Calculated properties

wolframite-type MgWO4 (space group P2/c), Ge substituting for W, 1 in 8; r2SCAN meta-GGA; net spin magnetic moment per cell: 2 μB; largest local spin magnetic moment μ_spin: 0.764 μB
CsRb3Br4F4 (space group Amm2); HSE06 hybrid DFT; mass density: 3.774 g/cm3; average nearest-neighbor distance: 2.559 angstrom; unit-cell edge length a: 5.886 angstrom; unit cell dimension b: 5.886 angstrom; c lattice constant: 19.94 angstrom; mean Rb–neighbor distance (5 nearest neighbors): 2.912 angstrom
TaCoSi (space group Pnma), neutral Co-on-Si antisite, 24-atom cell; MS0; N(E) within ~0.4 eV of E_F: 0.499 states/eV per atom
Ag3AuSn4Sb4 (space group Pc); optPBE-vdW (remark: doubtful: it includes the strain energy of another functional's geometry); formation energy from the elements: 0.08 eV per atom
(100) HfTaGe surface (space group No. 129), film thickness 9.5 Å; rev-vdW-DF2; N(E) within ~0.2 eV of E_F: 0.806 states/eV per atom
NbNi₂ (space group No. 63); DFT (PBEsol); N(E) within ~0.2 eV of E_F: 0.700 states/eV per atom; Voigt–Reuss–Hill shear modulus: 64.84 GPa; Young's modulus E in the Hill approximation: 176.9 GPa; Poisson's ratio (Voigt–Reuss–Hill average): 0.364; speed of sound (longitudinal, polycrystalline): 5.773 km s⁻¹; polycrystalline transverse sound velocity: 2.669 km s⁻¹
NiCu₁₅ (space group No. 187), Va_Cu[0] (site 1 of 5), supercell of 48 atoms; SOGGA11; N(E) within ~0.4 eV of E_F: 0.386 states/eV per atom
(101̄0) Ti₅V₇ surface (space group No. 164), film thickness 12.9 Å; HSE06 hybrid DFT (remark: doubtful: it includes the strain energy of another functional's geometry); surface formation energy: 1.75 J/m²